Computed values

Task: estimate the PET-MAD-S 1.6+D3(BJ) (machine-learned potential) result for C5H3I2N (space group Fmm2).
Answer: incompressibility 11 GPa

Q: What does DFT-PBEsol give for Ba2HgAs2 (space group Cmc2_1)?
A: The average volume per atom is 31.4 A^3/atom.

Q: What does DFT-PBEsol give for InAl3N2As2 (space group Cm)?
A: The calculated bandgap is 0.00 eV.

Q: What does MACE-MPA-0 (machine-learned potential) give for ordered Ga0.5Al0.5Bi (space group Ama2)?
A: The polycrystalline shear wave velocity is 1.669 km/s and the Debye temperature Θ_D from the average sound velocity is 173.9 K.

Task: estimate the DFT-PBEsol result for La6InGa (space group P-6m2).
Answer: average volume per atom 29.6 A^3/atom

Task: estimate the r2SCAN+D4 result for Cu2Ag7 (space group P-31m) (at 3 GPa).
Answer: average volume per atom 15.5 A^3/atom

Task: estimate the HISS result for GdY3Ti4O12 (space group Pm) (remark: not the ground state).
Answer: largest local magnetic moment (spin contribution) 6.941 Bohr magnetons

Q: What does DFT-PBEsol give for Ti2MnPt2CuSn2 (space group P-4m2)?
A: The lowest Γ-point phonon frequency excluding acoustic modes (imaginary reported as negative) is 63.60 cm⁻¹.

Q: What does DFT-PBEsol give for HfRh2Cu (space group P4/mmm)?
A: The incompressibility is 218 GPa.

Q: What does DFT-r2SCAN give for Ta3WB3 (space group R3m)?
A: The average volume per atom is 12.9 A^3/atom.

Task: estimate the DFT-r2SCAN result for Lu4NO3 (space group Pm-3m) (on the lattice of Sc4NO3).
Answer: mean nearest-neighbour (NN) spacing 2.227 Å and average distance from the Lu site to its 6 nearest neighbors 2.227 Å

Task: estimate the DFT-PBEsol result for WTiSn2Te8 (space group C2/m).
Answer: heat of formation -0.18 eV per atom

Q: What does MACE-MPA-0 (machine-learned potential) give for Pd3Cu7 (space group C2/m)?
A: The average volume per atom is 13.1 A^3/atom.

Task: estimate the DFT-r2SCAN result for Pd2CuGa (space group P4/mmm) (+1.6% biaxial strain in the (001) plane, other dimensions held).
Answer: mean nearest-neighbour (NN) spacing 2.664 Å, shortest Pd–X distance (X in the first shell) 2.664 Å and first-shell Pd bond distance (max.) 2.862 Å

Q: What does DFT-r2SCAN give for TiPdSi2 (space group P4/mmm)?
A: The lattice parameter a is 3.980 Å, the lattice parameter c is 3.547 Å, the density is 6.220 g/cm3, the mean nearest-neighbour (NN) spacing is 2.666 Å, the shortest Ti–X distance (X in the first shell) is 2.666 Å and the first-shell Ti bond distance (max.) is 2.814 Å.

Task: estimate the HSE06+D3(BJ) result for ordered Hf0.5Ti0.5S2 (space group C2/m).
Answer: calculated E_g (direct) 1.131 eV

Q: What does DFT-PBEsol give for TiO2 (space group I4_1/amd)?
A: The ΔE (vs. P63/mmc phase) is 0.28 meV atom⁻¹.

Task: estimate the DFT-r2SCAN result for wurtzite-stannite Ag2HgSnSe4 (+2% uniaxial strain along [001]).
Answer: first-shell Hg bond distance (max.) 2.733 Å and mean transverse normal strain -0.719 %

Task: estimate the rigid-ion Morse (force field) result for ZrGeO4 (space group I41/a) (-0.5% biaxial strain in the (001) plane).
Answer: energy relative to the unstrained structure 1.007 meV atom⁻¹ and direction-averaged in-plane stress σ_ip (positive for tension) -3.094 GPa

Q: What does DFT-HSE06 give for Cd3Al2P4 (space group C2/c) (on the lattice of Ca3Al2P4)?
A: The calculated bandgap is 1.13 eV.

Task: estimate the DFT-r2SCAN result for Cs2InCl5 (space group P4/mmm) (+1% uniaxial strain along [100], other dimensions held).
Answer: calculated bandgap 3.51 eV

Task: estimate the AM05 result for trigonal BaSi2 (space group P-3m1).
Answer: DOS within ~0.2 eV of E_F 0.336 states/eV per atom and mean carrier speed at the Fermi energy 5.720 10⁵ m/s

Task: estimate the DFT (LDA) result for VPt3Se6Te2 (space group P3m1) (+2% uniaxial strain along [11-20], other dimensions held) (remark: doubtful: the cells may differ in a second way, such as a distortion that only some of them made, so their differences needn't come from the stated change).
Answer: DOS within ~0.4 eV of E_F 0.467 states/eV per atom

Task: estimate the HSE06+D3(BJ) result for HfVPt2Se8 (space group P2/m) (spins alternating (100) planes).
Answer: DOS within ~0.4 eV of E_F 0.277 states/eV per atom and largest local magnetic moment (spin contribution) 1.836 Bohr magnetons